Within r²SCAN, the (001) surface of Ba6Ag2N [P21/c] (ending in 2 Ba over N, 2 Ba, Ba, 2 Ag, Ba and 2 Ba) is found to have a workfunction of 2.33 eV.
CuMg₄O₅ (001) [I4/mmm] (CuO termination above MgO) was studied in r²SCAN, where its workfunction equals 5.31 eV.
Within r²SCAN, TaCo₄Ga₃ (001) [I4/mmm] (half a plane of Ga termination above 2 Co) is found to have a workfunction of 4.22 eV.
The (10-10) surface of Zr2InN [P63/mmc] (ending in half a plane of N over Zr2In) was studied in r²SCAN, where its workfunction equals 3.88 eV.
ZrMn₄Al₈ (110) [I4/mmm] (half a plane of Mn termination above 2 Al) was studied in r²SCAN, where its workfunction equals 4.14 eV.
The (100) surface of Pt5AlP [P4/mmm] (ending in Pt3P over Pt2Al) was studied in r²SCAN, where its workfunction equals 5.36 eV.
K₂Hg₇ (10-11) [P-3m1] (Hg termination above 2 Hg, Hg and 2 K) was studied in r²SCAN, where its workfunction equals 3.61 eV.
CaPtCuSi₂ (101) [I-4m2] (Ca termination above Pt) was studied in r²SCAN, where its workfunction equals 2.22 eV.
Ba₂MnScS₅ (010) [Cmc2₁] (S termination above S and Mn) was studied in r2SCAN+rVV10, where its workfunction equals 5.15 eV.
Pr₉Ga₄ (100) [I4/m] (half a plane of Pr termination above Pr and PrGa) was studied in r²SCAN, where its workfunction equals 3.10 eV.
Within r²SCAN, the (100) surface of HfP2 [Pnma] (ending in P over P and Hf) is found to have a workfunction of 4.31 eV.
The (10-11) surface of Hf6InN [R-3] (ending in Hf over Hf and Hf) was studied in r²SCAN, where its workfunction equals 3.35 eV.
Within r²SCAN, Pr₅GeSi₂ (110) [I4/mcm] (half a plane of Pr termination above Si) is found to have a workfunction of 3.17 eV.
The (001) surface of CoAl2Si2 [C2/m] (ending in Si over Al) was studied in r²SCAN, where its workfunction equals 5.11 eV.
Within r²SCAN, 3R-AgNiO₂ (0001) [R-3m] (Ag termination above O) is found to have a workfunction of 5.01 eV.
Within r²SCAN, Fe₃Al₉Si (0001) [P6₃/mmc] (3 Al termination above Fe₃Al₃) is found to have a workfunction of 3.90 eV.